Within optB86b-vdW, a stack of α-In2Se3 (fourfold side down), α-In2Se3 (fourfold side up) and α-In2Se3 (fourfold side down) (bottom to top) in AbBcA CbAaC BcCaB stacking (sites lettered from the bottom, anions in capitals) (remark: not checked against measurements) is found to have a valence band edge referenced to the upper vacuum level of -6.392 eV and an EC − E_vac,top of -6.007 eV.
Within LDA, 3L-MoSe2 with AbA/BaB/AbA stacking order (sites lettered from the bottom, anions in capitals) (remark: not checked against measurements) is found to have a valence band edge referenced to the upper vacuum level of -5.239 eV and an EC − E_vac,top of -4.326 eV.
Within rev-vdW-DF2, a 5-layer stack of MoS2 in AbA CaC BcB CbC BaB stacking (sites lettered from the bottom, anions in capitals) (remark: not checked against measurements) is found to have a valence band edge referenced to the upper vacuum level of -5.557 eV and an EC − E_vac,top of -4.631 eV.
the MoSSe/WSe2 heterobilayer with AbA BcB stacking (top layer Se-Mo-S from the bottom up) (sites lettered from the bottom, anions in capitals, strained to a common lattice) was studied in rev-vdW-DF2 (remark: not checked against measurements), where its valence band edge referenced to the upper vacuum level equals -6.041 eV and its EC − E_vac,top equals -4.762 eV.
Within LDA, a stack of 5 WS2 monolayers arranged as AbA CaC AcA CaC AbA (sites lettered from the bottom, anions in capitals) (remark: not checked against measurements) is found to have a valence band edge referenced to the upper vacuum level of -5.360 eV and an EC − E_vac,top of -4.420 eV.
Within r²SCAN+rVV10, a vdW heterojunction of 1L SnS2 on 1L GaSe with antiparallel AbbA-CbA stacking order (sites lettered from the bottom, anions in capitals, strained to a common lattice) (remark: not checked against measurements) is found to have a highest valence-band energy minus the top-side vacuum energy, at 0.24 of the way from the Γ point to the K point of -6.105 eV, a proportion of the valence-band-edge state localised in layer 1 from the bottom of 93 %, a proportion of the valence-band-edge state localised in layer 2 from the bottom of 7 %, an energy of the conduction band bottom at M with the top-side vacuum level set to zero of -5.246 eV, a fraction of the CBM state localized on layer 1 from the bottom of 2 % and a fraction of the CBM state localized on layer 2 from the bottom of 98 %.
an antiparallel bilayer of InSe in AbbA BaaB stacking (sites lettered from the bottom, anions in capitals) was studied in optB86b-vdW (remark: not checked against measurements), where its valence band edge referenced to the upper vacuum level equals -5.842 eV and its EC − E_vac,top equals -4.787 eV.
an AbA CaC-stacked van der Waals heterostructure of monolayer WSSe (S-W-Se, S side down) on monolayer WSe2 (sites lettered from the bottom, anions in capitals, strained to a common lattice) was studied in rev-vdW-DF2 (remark: not checked against measurements), where its valence band edge referenced to the upper vacuum level equals -4.586 eV and its EC − E_vac,top equals -3.686 eV.